DFT results

crystal  space group  method  result
LaSbTe  P4/nmm  r2SCAN+rVV10  optical reflectivity R at 450 nm 37 %; optical reflectivity R at 550 nm 26 %; optical reflectivity R at 633 nm 29 %; optical reflectivity R at 650 nm 33 %
Ra₂Cu₂NpS₅  C2/m  r2SCAN  atomic volume 24 Å3/atom
La₂ScPt₄Si₃  P-4m2  r2SCAN  average Bader charge of La 1.61 e; average Bader charge of Sc 1.53 e; average Bader charge of Pt -1.54 e; average Bader charge of Si 0.48 e
Ca3Cu2Au9  Immm  r2SCAN  number of 3d electrons per copper atom in filled states 9.8; band center ε_3d − EF of occupied Cu states -2.50 eV; number of 5d electrons per gold atom in filled states 9.8; band center ε_5d − EF of occupied Au states -4.53 eV
CaNi₂Si  R-3m  r2SCAN  principal component of the electric field gradient at the calcium site -4.22 ×10²¹ V/m²; η of the EFG at Ca 0.00; magnitude of e²qQ/h at the Ca site 4.16 MHz; highest pure quadrupole resonance frequency of calcium 0.892 MHz; principal component of the electric field gradient at the nickel site 4.64 ×10²¹ V/m²; η of the EFG at Ni 0.00
Ba4Sr9Ca2  P-1  r2SCAN  atomic volume 56 Å3/atom
Sc6FeIn2  P-62m  r2SCAN  logarithmic derivative of the magnetic moment with respect to volume 0.69; bulk modulus (K) 68.0 GPa
C₄H₁₀N₄O₆  P2₁/c  r2SCAN+rVV10  number of 2p electrons per carbon atom in filled states 1.6; carbon 2p band centre (filled states only, valence band top at zero) -5.88 eV; number of 1s electrons per hydrogen atom in filled states 0.5; hydrogen 1s band centre (filled states only, valence band top at zero) -7.45 eV; number of 2p electrons per oxygen atom in filled states 4.6; oxygen 2p band centre (filled states only, valence band top at zero) -3.44 eV